DFT results

LaC₈ (space group #191), (101̄0) surface plane, 8.6 Å thick layer; r2SCAN meta-GGA; surface energy σ 2.22 J/m^2
Cs₂TlRuF₆ (space group #225), (110) surface plane, 13.0 Å thick layer; r2SCAN meta-GGA; surface energy σ 0.11 J/m^2
Ga2Sn2Bi (space group P4/mbm), (100) surface, 4.3 Å film; PET-OMat-S (machine-learned potential); surface energy σ 0.40 J/m^2
TiRu₄Ge₃ (space group #139), (100) surface plane, 10.6 Å thick layer; BEEF-vdW (remark: doubtful: it includes the strain energy of another functional's geometry); surface energy σ 1.53 J/m^2
Nb₂Rh₃Zn (space group #123), (110) surface plane, 4.1 Å thick layer; DFT-LDA (remark: doubtful: it includes the strain energy of another functional's geometry); surface energy σ 2.61 J/m^2
CaIrSn (space group #129), (100) surface plane, 8.8 Å thick layer; r2SCAN meta-GGA; surface energy σ 0.91 J/m^2
CoAl₃ (space group #194), (0001) surface plane, 3.7 Å thick layer; GGA-PBEsol; surface energy σ 1.85 J/m^2
LuSeO₃Cl (space group #62), (010) surface plane, 6.8 Å thick layer; GGA-PBEsol; surface energy σ 0.41 J/m^2
Fe₂PdAl₂B₂ (space group #65), (100) surface plane, 7.2 Å thick layer; HISS (remark: doubtful: it includes the strain energy of another functional's geometry); surface energy σ 2.38 J/m^2
TaCuZn₂ (space group #99), (110) surface plane, 5.9 Å thick layer; mBEEF (remark: doubtful: it includes the strain energy of another functional's geometry); surface energy σ 1.76 J/m^2
SrRuGe₃ (space group #107), (100) surface plane, 6.6 Å thick layer; HSE06 hybrid DFT (remark: doubtful: it includes the strain energy of another functional's geometry); surface energy σ 0.94 J/m^2
beta-WB (space group Cmcm), (100) surface, 6.3 Å film; r2SCAN+rVV10; surface energy σ 4.20 J/m^2
TiHfCN (space group #123), (110) surface plane, 6.6 Å thick layer; PET-OMAD-S (machine-learned potential); surface energy σ 1.72 J/m^2
CaMgAu₂ (space group #166), (112̄0) surface plane, 9.3 Å thick layer; GGA-PBEsol; surface energy σ 0.90 J/m^2
TiNb (space group #221), (110) surface plane, 4.6 Å thick layer; GGA-PBEsol; surface energy σ 2.05 J/m^2
BaIrGaO6 (space group P312), (11-20) surface, 5.2 Å film; r2SCAN meta-GGA; surface energy σ 0.54 J/m^2
Fr₂SnI₄ (space group #139), (100) surface plane, 9.2 Å thick layer; r2SCAN meta-GGA; surface energy σ 0.09 J/m^2
FeAlO₄ (space group #109), (110) surface plane, 8.7 Å thick layer; BEEF-vdW (remark: not the ground state; doubtful: it includes the strain energy of another functional's geometry); surface energy σ 0.80 J/m^2
SrPd₂Al (space group #59), (010) surface plane, 10.3 Å thick layer; DFT-LDA; surface energy σ 1.45 J/m^2
TaO (space group Pm-3m), (110) surface, 15.8 Å film; GGA-PBEsol; surface energy σ 2.96 J/m^2
Hf3Mn2Fe (space group P4/mmm), (110) surface, 8.8 Å film; r2SCAN meta-GGA (remark: doubtful: it includes the strain energy of another functional's geometry); surface energy σ 1.90 J/m^2
ordered Ga₀.₅Al₀.₅Sb (space group #122), (110) surface plane, 13.0 Å thick layer; HSE06 hybrid DFT; surface energy σ 0.59 J/m^2
MgCd₂Zn₃S₆ (space group #157), (101̄0) surface plane, 11.7 Å thick layer; r2SCAN meta-GGA; surface energy σ 0.41 J/m^2
Pb3SnSe3Te (space group P4mm), (110) surface, 15.7 Å film; TPSS (remark: doubtful: it includes the strain energy of another functional's geometry); surface energy σ 0.19 J/m^2